otherwise H-covered Si(001)-2×1, band of the antisymmetric deformation of GeH3 bonded to Ge (mixed with the antisymmetric deformation of GeH3 bonded to Si; 3 modes per cell) at the reacting site after the step Ge2H6(g) → GeH3* + GeH3* (at neighbouring atoms of two dimers in one row (bare Si and bare Ge)), 2.4 nm² cell by r2SCAN+rVV10 (remark: the product may have lower forms) -> intensity-weighted harmonic frequency ΣI_iω_i/ΣI_i 870 1/cm, harmonic frequency with H replaced by D 618 1/cm